First-principles data

rev-vdW-DF2 run on PbGeAs₄Te₈ (Cm) finished: energy of mixing from GeAs2Te4 and PbAs2Te4 in the R3m structure = 3.034 meV/atom